Computed values

compound  space group  case  method  charge-state transition level (0/1-) referenced to the VBM [eV]  charge-state transition level (0/1-) under the CBM [eV]
AgZnInTe3  Cm  Ag vacancy  r2SCAN+rVV10 with HSE06 band edges  0.03  0.99